DFT results

AlN (aluminum nitride), N-Zr pair (N_{i}–Zr_{Al}), net charge -2 e; DFT-r2SCAN (remark: such values missed their lab check, which had only other elements); initial-state Al 2p core-level shift (CLS) in binding energy vs. pristine bulk, mean over 2 atoms 2.2 Å from the defect centre: -1.04 eV; initial-state Al 2p core-level shift (CLS) in binding energy vs. pristine bulk, mean over 2 atoms 2.3 Å from the defect centre: -1.03 eV; Al 2p binding energy shift relative to defect-free bulk in the initial-state approximation (single atom 3.0 Å from the defect centre): -1.14 eV; Al 2p binding energy shift relative to defect-free bulk in the initial-state approximation (single atom 3.3 Å from the defect centre): -0.89 eV; Al 2p binding energy shift relative to defect-free bulk in the initial-state approximation (single atom 3.5 Å from the defect centre): -1.43 eV; Al 2p binding energy shift relative to defect-free bulk in the initial-state approximation (single atom 4.7 Å from the defect centre): -1.67 eV
AlAs (aluminum arsenide), H-Si pair (H_{i}–Si_{Al}), net charge 0 e; DFT-r2SCAN (remark: such values missed their lab check, which had only other elements; one k-point can split like atoms by about 0.3 eV); initial-state Al 2p core-level shift (CLS) in binding energy vs. pristine bulk, mean over 3 atoms 3.0 Å from the defect centre: 0.00 eV; initial-state Al 2p core-level shift (CLS) in binding energy vs. pristine bulk, mean over 4 atoms 4.3 Å from the defect centre: 0.06 eV; initial-state Al 2p core-level shift (CLS) in binding energy vs. pristine bulk, mean over 3 atoms 5.2 Å from the defect centre: -0.07 eV